Calculated properties

- Sn3SeS5 [R3]: r2SCAN+D3(BJ) theoretical density 4.656 g/cm^3, mean nearest-neighbour distance 2.581 angstrom, a 6.384 angstrom, c-axis lattice parameter 18.05 angstrom, average of the 6 shortest interatomic distances from the Sn site 2.593 angstrom
- tetragonal Al1 Cu4 Sc1 Ti1 Zn1 [P4/mmm, #123]: DFT-r2SCAN theoretical density 6.590 g/cm^3, mean nearest-neighbour distance 2.594 angstrom, a 4.244 angstrom, c-axis lattice parameter 6.146 angstrom, average of the 8 shortest interatomic distances from the Zn site 2.676 angstrom
- monoclinic Au2 C2 N2 O1 S1 [Pm, #6]: rVV10 theoretical density 5.662 g/cm^3, mean nearest-neighbour distance 1.464 angstrom, a 3.440 angstrom, lattice parameter β (conventional cell) 94.49 degrees, average of the 2 shortest interatomic distances from the Au site 2.054 angstrom
- hexagonal Al3 Li2 Ni1 Y3 [P6̄2m, #189]: DFT-r2SCAN theoretical density 3.837 g/cm^3, mean nearest-neighbour distance 2.721 angstrom, a 7.055 angstrom, c-axis lattice parameter 4.220 angstrom, average of the 9 shortest interatomic distances from the Li site 2.961 angstrom
- tetragonal Mg2 N1 Sb1 Sr1 [P4/mmm, #123]: DFT-r2SCAN theoretical density 4.395 g/cm^3, mean nearest-neighbour distance 2.490 angstrom, average nearest-neighbor distance around Sr (CN = 2) 2.560 angstrom, average nearest-neighbor distance around Mg (CN = 2) 2.240 angstrom
- rhombohedral ordered Cd₀.₄Zn₀.₆O [R3m, #160]: DFT-r2SCAN theoretical density 6.186 g/cm^3, mean nearest-neighbour distance 2.018 angstrom, a 3.335 angstrom, c-axis lattice parameter 41.89 angstrom, average of the 4 shortest interatomic distances from the O site 2.065 angstrom
- Cs2Ni4Se3S [Amm2]: DFT-PBEsol theoretical density 6.062 g/cm^3, mean nearest-neighbour distance 2.506 angstrom, a 5.539 angstrom, unit-cell parameter b 5.532 angstrom, c-axis lattice parameter 13.76 angstrom, average of the 4 shortest interatomic distances from the Ni site 2.313 angstrom
- tetragonal Ag3 Ge1 Y1 [P4mm, #99]: DFT-r2SCAN theoretical density 7.872 g/cm^3, mean nearest-neighbour distance 2.685 angstrom, a 4.094 angstrom, c-axis lattice parameter 6.107 angstrom, mean first-shell distance at the Ag site 2.903 angstrom
- rhombohedral Be3 Hg1 S3 Te1 [R3m, #160]: DFT-r2SCAN theoretical density 4.880 g/cm^3, mean nearest-neighbour distance 2.214 angstrom, a 3.381 angstrom, c-axis lattice parameter 46.55 angstrom, average of the 4 shortest interatomic distances from the Be site 2.121 angstrom
- Mg2HgZn2Te5 [R3m]: DFT-r2SCAN theoretical density 5.280 g/cm^3, mean nearest-neighbour distance 2.724 angstrom, a 4.479 angstrom, c-axis lattice parameter 55.27 angstrom, average of the 4 shortest interatomic distances from the Te site 2.751 angstrom
- Ti2SnPtSe8 [P2/m]: r2SCAN+D3(BJ) theoretical density 6.274 g/cm^3, mean nearest-neighbour distance 2.564 angstrom, a 6.384 angstrom, unit-cell parameter b 3.661 angstrom, c-axis lattice parameter 11.79 angstrom, lattice parameter β (conventional cell) 90.39 degrees
- monoclinic ordered Hf₀.₅Zr₀.₅O₂ [Pc, #7]: DFT-r2SCAN theoretical density 8.202 g/cm^3, mean nearest-neighbour distance 2.064 angstrom, a 5.079 angstrom, unit-cell parameter b 5.052 angstrom, c-axis lattice parameter 5.266 angstrom, lattice parameter β (conventional cell) 90.17 degrees